Simulation summary

Formula & Space group & System & Theory & Remark & Result \\
\hline
perovskite potassium magnesium fluoride & #221 & - & TPSS & - & computed width of the largest electronic gap close to E$_{F}$ 7.639 eV; computed energy separation between the highest filled and lowest empty states 7.639 eV \\
HfSSe & - & sheet & r²SCAN & doubtful & electron affinity (EA) 4.92 eV \\
Fe2P-type GePt$_{2}$(10$\bar{1}$0) slab & - & 11.8 Å film & GGA-PBE & - & γ$_{surf}$ 1.24 J/m^2 \\
B1 scandium nitride(001) slab & - & 11.3 Å film & r2SCAN+D3(BJ)-ATM & - & γ$_{surf}$ 1.58 J/m^2 \\
2H-WS2 & P63/mmc & sheet, 3 layers & rev-vdW-DF2 & - & cleavage energy E$_{cl}$ 0.39 J/m^2 \\
BrCl$_{5}$Co$_{2}$Ni & #8 & - & r2SCAN0 & doubtful: it includes the strain energy of another functional's geometry & energy of mixing ΔE$_{mix}$ (reference states: Ni$_{3}$Cl$_{5}$Br and Co$_{3}$Cl$_{5}$Br, both in space group Cm) 5.173 meV per atom \\
In$_{3}$La(111) slab & #221 & 8.2 Å film & GGA-PBEsol & - & work function φ 3.56 eV \\
AlB$_{3}$N$_{4}$ & - & sheet & GGA-PBEsol & - & electron affinity (EA) 1.48 eV \\
AsInSr & #156 & - & GGA-PBEsol & - & length of lattice vector a 4.283 angstrom; c-axis length 5.492 angstrom \\
Pb3STe2 & P-3m1 & (10-10) surface, 11.7 Å film & GGA-PBEsol & - & IP 4.61 eV \\
L12 Ni$_{3}$Pt(111) slab & - & 4.2 Å film & revPBE & - & density of states within about 0.2 eV of the Fermi energy 1.771 states/eV per atom; spin polarisation of the electronic states near the Fermi level -78.10 %; maximum atom-resolved spin moment 0.801 Bohr magnetons \\
SSb$_{2}$Te$_{2}$ & #160 & sheet, 1 layer & PBEsol+D3(BJ) & doubtful & IP 4.71 eV \\